Simulation summary

- Be1 Hg1 Mg2 Te4 [P3m1]: DFT-HSE06 ΔE_f -0.63 eV/atom
- Al4 Nb1 Pt2 W2 [C222]: MS2 (remark: doubtful: it includes the strain energy of another functional's geometry) ΔE_f -0.19 eV/atom
- Fe1 Ni4 Pd4 [I4/mmm]: DFT-HSE06 (remark: doubtful: it includes the strain energy of another functional's geometry) ΔE_f -0.26 eV/atom
- Ir1 Sb2 [Fm-3m]: RPA@r2SCAN ΔE_f -0.18 eV/atom
- Al1 Co2 Ru2 Ti2 Zn1 [P-4m2]: r2SCAN+rVV10 ΔE_f -0.53 eV/atom
- Li3 Na1 O4 [P-1], P-1 order with 44% unlike pairs: DFT-r2SCAN (remark: doubtful: a label or description may not fit the structure that was computed) ΔE_f -1.45 eV/atom
- Br4 I2 K2 Te1 [C2/m]: DFT-r2SCAN ΔE_f -1.19 eV/atom
- Co1 Ga1 Ni1 V1 [F-43m]: SevenNet-l3i5 (machine-learned potential) ΔE_f -0.28 eV/atom
- Y2AlSi [Amm2]: DFT-PBEsol ΔE_f -0.71 eV/atom
- C18H10F2N2 [P21/c]: rVV10 ΔE_f -0.21 eV/atom
- La1 S2 Sc5 Se3 Si1 [Cm]: optB88-vdW (remark: doubtful: it includes the strain energy of another functional's geometry) ΔE_f -1.79 eV/atom
- NaBiTi2O6 [C2/m]: LAK (remark: doubtful: it includes the strain energy of another functional's geometry) ΔE_f -2.65 eV/atom
- epsilon-titanium monoxide: mBEEF ΔE_f -2.72 eV/atom [experiment: TiO (phase not stated): formation enthalpy = -518 kJ/mol, or -2.68 eV/atom (298 K)]
- Cs4Cu4Tl4BiSb3 [R3m]: PET-OMat-S (machine-learned potential) ΔE_f -0.16 eV/atom
- Ag2 Al2 Ge1 Ta1 [I4/mmm]: PET-OMat-S (machine-learned potential) ΔE_f 0.01 eV/atom
- Al1 As1 In1 P1 [Pmm2]: DFT-PBEsol ΔE_f -0.33 eV/atom
- Cu2 Mg1 S2 Se2 Si1 [C2]: DFT (LDA) ΔE_f -0.67 eV/atom
- Ba1 Sr1 Te4 Tl4 [P2/m]: DFT (LDA) (remark: doubtful: it includes the strain energy of another functional's geometry) ΔE_f -0.81 eV/atom
- KLaTa2O6 [Fm-3m]: DFT-r2SCAN ΔE_f -3.05 eV/atom
- O4 Ta1 Ti1 [I-4m2]: DFT (LDA) (remark: doubtful: it includes the strain energy of another functional's geometry) ΔE_f -3.19 eV/atom
- Ge4 Mg4 S1 Se4 Te3 [P1]: DFT-r2SCAN ΔE_f -0.63 eV/atom
- Cd3 Hg2 S3 Te2 [I-4m2]: DFT-PBEsol ΔE_f -0.35 eV/atom
- Ag2 Ba1 F8 Ir1 [P2/m]: SOGGA (remark: doubtful: it includes the strain energy of another functional's geometry) ΔE_f -1.82 eV/atom
- Fe2 Ga4 Sc1 [I4/mmm]: DFT (LDA) (remark: doubtful: it includes the strain energy of another functional's geometry) ΔE_f -0.36 eV/atom